First-principles data

## KSrF3 [R3c]
DFT-HSE06 results
calculated band gap: 8.29 eV

## tetragonal ScFeGa5 intermetallic [P4/mmm]
DFT-r2SCAN results
volume: 16.2 Å³/atom

## L12 LiAu3
PBEsol with the coupling to phonons results
Sommerfeld coefficient γ: 4.03 mJ/(mol K²)

## tetragonal RbWO2F2 [P4/mmm]
r2SCAN+rVV10 results
width of the clear window above the lowest plasmon: 1.82 eV
width of the hyperbolic range of photon energy: 1.97 eV
chroma C*: 82
lightness L*: 67
redness a*: 18
yellowness b*: 80

## MoO3·H2O [Cmc21]
r2SCAN+D4 results
formation energy: -1.65 eV/atom
experiment: H2MoO4 (P-1): formation enthalpy = -1046 kJ/mol, or -1.5487 eV/atom (white form)

## ZrNBr [Pmmn]
r2SCAN+rVV10 results
formation energy: -1.90 eV/atom

## tetragonal magnesium platinum aluminum silicide MgPt4AlSi [P4/mmm]
DFT-PBEsol results
magnetic moment: 0.00 μB/atom

## KAgBr2 [R-3m]
DFT-r2SCAN results
calculated least direct gap: 2.90 eV

## trigonal Rb2TlIBr2 [P-3m1]
DFT-PBEsol results
volume: 34.8 Å³/atom

## tetragonal sodium copper tantalum selenide NaCu2TaSe4 [P-42m]
r2SCAN+rVV10 results
formation energy: -0.72 eV/atom

## monoclinic Na2Sr2Ti4VSi2O16(PO4) [C2]
G0W0@r2SCAN results
least direct gap by G0W0 from r2SCAN: 5.27 eV
excess of the least direct gap over the band gap by G0W0 from r2SCAN: 0.11 eV

## monoclinic NaBO2 [P2_1/c]
DFT-r2SCAN results
static dielectric constant: 4.0

## TlAlTe2 [I4/mcm]
r2SCAN+rVV10 results
density: 6.52 g/cm³
energy above competing phases: -100 meV/atom
cohesive energy: 3.33 eV/atom

## triclinic TiBr2Cl4 [P1]
DFT-HSE06 results
calculated least direct gap: 2.29 eV

## trigonal strontium indium lead hydride SrInPbH [P3m1], element: Sr
PBEsol, harmonic results
root-mean-square displacement of Sr along one axis at 298 K by PBEsol: 0.160 Å

## rhombohedral ScAlCO [R-3m], gap: HSE06, wavelength: 589, thickness: 500
r2SCAN with independent particles and HSE06's gap, at 589 nm results
refractive index at 589 nm: 2.87
birefringence at 589 nm: 0.163